First-principles data

We ran WC on the neutral Cu interstitial in Mg1 O7 Si2 Zr1 in No. 5 (supercell of 33 atoms) and found that its net μ_spin per cell is 0.935 μ_B and its maximum spin magnetic moment on a single atom is 0.480 μ_B.

When the (100) surface of HfRuNiSi2 in I-4m2 (3.8 Å film) is calculated with DFT (LDA) (remark: doubtful: it includes the strain energy of another functional's geometry), the surface energy γ is 2.30 J m⁻².

We ran PET-OMat-S (machine-learned potential) on GeSb3 in R-3m and found that its Voigt–Reuss–Hill shear modulus is 8.09 GPa, its Hill Young's modulus E_H is 22.59 GPa, its elastic stiffness constant C11 is 79.09 GPa, its elastic stiffness constant C12 is 33.75 GPa, its elastic stiffness constant C13 is 25.25 GPa and its elastic stiffness constant C33 is 34.85 GPa.

When a Cd-on-Cu substitution (next to 8 Al and 3 Ni) in Al9 Cu4 Ni2 in No. 164 (1 out of 12) is calculated with optB88-vdW, the D(E) averaged from about 0.4 eV below to about 0.4 eV above E_F is 0.244 states/eV per atom.

When As4 K2 Na2 Pd1 Pt1 in No. 12 is calculated with DFT-PBEsol, the formation energy is -0.46 eV atom⁻¹.

As measured, Se3 Zr1 (P21/m) has an optical gap of 1.25 eV (Se3 Zr1 type). We ran HSEsol on Se3 Zr1 in No. 11 and found that its calculated band gap is 1.09 eV.

We ran DFT-r2SCAN on Sn7 Y3 in No. 65 and found that its cell parameter a is 4.381 Å, its cell parameter along the b axis is 26.82 Å, its c lattice constant is 4.435 Å, its density is 6.995 g cm⁻³, its average nearest-neighbour interatomic distance is 3.100 Å and its shortest interatomic distance is 2.961 Å.

When As3 O12 Sb1 Sc4 in No. 160 is calculated with MVS, the calculated band gap is 4.76 eV.

Experimentally, KNiF3 (Pm-3m) has an ordered moment of 1.9 μB (perovskite, for Ni, neutron diffraction). When perovskite KNiF3 is calculated with TPSS, the maximum spin magnetic moment on a single atom is 1.606 μ_B.

We ran DFT-HSE06 on Na substituting for Ba (20-fold site) in orthorhombic Ba2SiO4 in Pnma (1 in 8) (remark: doubtful: it includes the strain energy of another functional's geometry) and found that its energy of substitution is 5.26 eV.

We ran DFT-r2SCAN on the (010) surface of Ag2ClBr in Fmm2 (11.8 Å film) and found that its EA is 4.26 eV.

When a S-on-O substitution (next to 1 Ge and 2 Ti) in Ge2 Hf1 O8 Ti1 in No. 47 (6.25% S substitution) is calculated with DFT-HSE06, the cell parameter a is 3.001 Å, the cell parameter along the b axis is 6.683 Å, the c lattice constant is 6.526 Å, the average bond length at the dopant site (3 nearest neighbors) is 2.225 Å and the relative change in mean atomic volume is 4.900 %.